DFT results

At the optB88-vdW//rev-vdW-DF2 level, H2(a) → 2 H(a) over Ir(211) predosed with H to 9.1 atoms/nm² (slab area 1.09 × 10⁻¹⁴ cm² per cell) (remark: the same calculation in rev-vdW-DF2 missed its lab check on clean surfaces' barriers; a stray imaginary mode, so a lower structure may lie near; the saddle is mainly another motion than the bond's breaking; the clean surface's value is doubtful) shows an energy of the transition state less that on the clean surface, both relative to the gas of 0.00 eV.

At the r²SCAN molecular dynamics level, the recoil ejection of F from the surface of Si(110), with one H on each top Si atom, then modified (added HF: 1.6 per nm²) (kick along the outward normal to the F atom, which has 1 F-Si bond to the surface and is outermost, 1.25 nm² cell at 0 K) (remark: this method missed its lab check on differences between elements' cohesive energies; may be off, as the trajectory didn't conserve energy well) shows a threshold recoil energy (at which the F leaves as F2(SiH)) of 5.13 eV.

According to r²SCAN+rVV10, the etch step (*Ge)(*GeH)2GeF + HF(g) → (*GeH)2GeF2 + *GeH (HF breaking the Ge-Ge back bond) on H/Ge(110) at a coverage of one H on every top-layer Ge atom (simulation box with 1.36 nm² in-plane area) (remark: its k-points omit Γ, so the gap may be too wide) has a highest occupied level of the slab (before the step, relative to vacuum) of -5.18 eV and a lowest unoccupied level of the slab (before the step, relative to vacuum) of -3.05 eV.

At the rev-vdW-DF2 level, the loss of one H atom from adsorbed CH3CH2OH to the Rh(111) surface, leaving CH3CHOH* and H*, at a PF3 precoverage of 3.0 per nm² (slab area 1.01 × 10⁻¹⁴ cm² per cell) shows a C-H distance in the transition state (breaking bond) of 1.50 Å, a magnitude of the transition state's imaginary frequency (rigid slab) of 886 cm-1, a net Bader charge on the adsorbate in the transition state of 0.10 e and a zero-point correction to the forward barrier of -0.17 eV.

According to rev-vdW-DF2//r²SCAN+rVV10, the etch step (*C)Si(OH)3 + H2O(g) + H2O(g) → *CH + H2O(g) + Si(OH)4(g) (H2O breaking the last Si-C back bond, with a second H2O as the proton's relay; once the site has reacted with 2 H2O) on H-covered 4H-SiC(0001) with one adatom bound to each topmost Si (simulation box with 0.98 nm² in-plane area) (remark: r2SCAN+rVV10 missed its lab check on barriers; on the hexagonally stacked one of this polytype's two terraces; other bonds change too) has an activation barrier (from the adsorbed state) of 1.97 eV, a transition-state energy (relative to the separated reactants) of 0.88 eV and an overall barrier (largest rise from any state to a later one, desorption included) of 1.97 eV.

At the PW6B95-D3(BJ)//ωB97X-D3(BJ) level, the product complex of the gas-phase ligand exchange HfH(CH3O)3 + AlH3 → HfH2(CH3O)2 + AlH2(CH3O) (singlet) (remark: not checked against measurements) shows an enthalpy at 298 K relative to the separated reactants of -146.0 kJ/mol.

At the rev-vdW-DF2 level, the band of the symmetric Si-O stretch of O bonded to two Si (mixed with the symmetric Si-C stretch of CH3 bonded to Si; motion of the slab's own bonds; one mode per cell) at the reacting site after the step O-H* + SiMe2(NMe2)2 → O-SiMe2(NMe2)* + HNMe2 on (101) surface of α-cristobalite SiO2 with 4.9 Q³ silanols/nm² (computational cell 1.6 nm² in area) (remark: the product may have lower forms) shows a mean length of the stretching bonds of 1.640 Å.

According to DFT (r2SCAN), Ru substituting for Al at the (211) twin boundary in θ-CuAl2 (2.71 solute atoms per nm²) (remark: may include another fault beside the boundary) has a shortest Ru-Al distance of 2.49 Å, a shortest Ru-Cu distance of 2.75 Å, a Bader charge of the Ru solute of -2.49 e and an expansion normal to the boundary, relative to the clean one of -0.04 Å.

At the DFT (r2SCAN) level, a defect pair of P at the Ge position and interstitial O in zinc blende Si0.5Ge0.5 (an ordered alloy, charge -1, C2v symmetry, local vibrational mode: the highest of 8, an asymmetric Si-O-Si stretch) shows a share of the mode's kinetic energy (on the defect's O) of 0.80, a share of the mode's kinetic energy (on a Si 1.72 Å from the defect's O, the higher in share of 2 such) of 0.10, a share of the mode's kinetic energy (on a Si 1.72 Å from the defect's O, the lower in share of 2 such) of 0.10 and an angle of the motion from a ⟨110⟩ direction (for the defect's O) of 0 degrees.

At the r²SCAN+rVV10 level, the reaction HBr(g) → HBr(surface, split or whole) on originally adsorbate-free amorphous Al2O3 following an uptake of 9.9 HBr per nm² (periodic surface cell, 1.11 nm² in area) (remark: not checked against measurements; a rebuilt layer, which a real surface needn't reach; one patch of a glass that a learned potential made) shows a mean reaction energy (from zero up to this coverage) of -1.17 eV and a mean reaction energy (from 7.2 per nm² up to this coverage) of -0.67 eV.

According to rev-vdW-DF2, HF bound to the Si-terminated (210) face of HfSi (unit cell with b < c < a) has a zero-point energy change on adsorption of 0.02 eV, a net Bader charge on the adsorbate of -0.15 e, a work function change on adsorption (one adsorbate per 1.07 nm²) of 0.04 eV and a highest harmonic wavenumber of the adsorbate of 2617 cm-1.

According to HSE06 at r²SCAN's lattice, B on Si's site next to Y on Hf's site in HfSiO4 (I41/amd) (charge 0, Cs symmetry, local vibrational mode: the 2nd highest of 3) (remark: its lab check passed, but had no case like this; may lie within the host's longitudinal optical band) has a harmonic wavenumber of 1181 cm-1.

According to optB88-vdW//rev-vdW-DF2, the elementary step SiCl2(CH3)2* + * → SiCl2CH3* + CH3* on Ni(111) (remark: the same calculation in rev-vdW-DF2 missed its lab check; only an estimate, as no saddle converged; further bonds break past the saddle) has an activation barrier from the adsorbed reactant of 0.70 eV and an energy of the transition state relative to the gas-phase reactant of 0.05 eV.

At the HSE06 on r²SCAN geometries level, Be-doped AlP (F-43m, 6.25% of Al sites substituted, 1.5×10²¹ cm⁻³) (neutral dopants in a periodic supercell, undoped r2SCAN lattice parameters, without SOC) (remark: not checked against measurements) shows a shift of the valence band edge on doping (aligned at the host's cores) of 0.172 eV, a spectral weight kept by the valence band edge of 98 %, a share of the valence band edge on Be of 1.6 %, a shift of the conduction band edge on doping (aligned at the host's cores) of 0.131 eV, a spectral weight kept by the conduction band edge of 100 % and a share of the conduction band edge on Be of 1.9 %.

According to ωB97X-D3(BJ), gaseous IrH2I(CO)3 has a dipole moment of 3.83 D.

According to PBEsol on r²SCAN geometries, vacancy-mediated Be diffusion in RuTi (Pm-3m) (replacing ruthenium, with a ruthenium-site vacancy as its partner) (remark: not checked against measurements; a structure wasn't relaxed in its final electronic state; an upper bound; activation energies built on it missed their lab check) has a migration barrier (in all three dimensions) of 3.92 eV.

According to rev-vdW-DF2, the reaction SiH2I2* → SiH2I* + I* on Ru/Si-terminated CsCl-type RuSi(110) precovered with 6.2 CO per nm² (0.97 nm² cell) (remark: this method missed its lab check on clean surfaces' barriers; the saddle has no imaginary mode on a rigid slab; the clean surface's value is doubtful) has an energy of the transition state less that on the clean surface, both relative to the gas of 1.92 eV.

At the DFT (r2SCAN) level, an extra Mo atom in borophosphosilicate glass with 3 B and 2 P per 14 Si (charge state q = +2, electron chemical potential at midgap, average over the cells' most stable sites) (remark: not checked against measurements; the glass is a bond-switching model) shows a solution energy (against bulk Mo) of 3.97 eV and a solution energy (against a free Mo atom) of -1.64 eV.

According to hybrid DFT (HSE06), vanadium at the Pb position in tetragonal perovskite O3PbTi (μ_i = μ_i(pure element) for every species) (remark: a hybrid suits this metal reservoir poorly; not checked against measurements) has a formation energy with Fermi level in mid gap of -2.53 eV, a most stable charge with Fermi level in mid gap of 1 e, a formation energy with Fermi level at valence band top (charge +3) of -6.30 eV, a formation energy with Fermi level at valence band top (charge +1) of -4.09 eV, a formation energy with Fermi level at valence band top (charge 0) of -1.65 eV and a formation energy with Fermi level at valence band top (charge -1) of 1.26 eV.

At the RPBE on r²SCAN geometries level, interstitial Ta in NW (Pm-3m) (remark: not checked against measurements) shows a solution energy (against bulk Ta) of -0.39 eV.

At the LAK on r²SCAN geometries level, an O atom (bonded to 1 In and 3 Zn; 3.32 Å from the defect) at an O vacancy (charge +2; the missing O was bonded to 4 Zn; nearest metals Zn at 1.8 Å, Zn at 1.9 Å, Zn at 2.0 Å, Zn at 2.1 Å and Zn at 3.0 Å) in a-In-Zn-O (cation ratio In:Zn = 1:3) (remark: such values missed their lab check; a learned potential made the glass) shows a quadrupole coupling C_Q of ¹⁷O of -3.28 MHz.

According to rev-vdW-DF2, an ordered monolayer of the amine C12H27N (R-NH2 → RNH2*, R = dodecyl) on bare Au(111) substrate (remark: not checked against measurements; without the herringbone reconstruction; a small difference, which magnifies errors) has a reaction energy per added molecule (on going from 3.92 to 4.58 per nm², negative if favourable) of -1.1 eV.

At the ωB97M-V/C-PCM//B3LYP-D4 level, the aqueous cleavage of the Si-Si bond of Si(SiH3)2(OH)-SiH3 (a cluster model of silicon) by OH⁻ (4 further explicit waters, etchant at 1 mol/L, associative path) (remark: this method missed its lab check) shows a Gibbs energy of the product complex relative to the separated reactants (25 °C) of -102.3 kJ/mol.

At the DD-PBE0 on HSE06 geometries level, N on O's site next to a vacancy of O in ZrSiO4 (I41/amd) (charge +2, spin 1/2, about Cs symmetry) shows a net spin on all the N atoms of 0.88 electrons, a net spin on all the O atoms of 0.13 electrons, a net spin on all the Si atoms of 0.01 electrons and a net spin on all the Zr atoms of -0.02 electrons.